* Ru-doped Σ3 (112)[1-10] symmetric tilt grain boundary of fcc Rh, most stable site, one solute atom per 0.71 nm²: r2SCAN shortest Ru-Rh distance from the solute 2.62 Å, Bader charge of the Ru solute 0.23 e, Voronoi volume of the Ru solute 13.4 Å³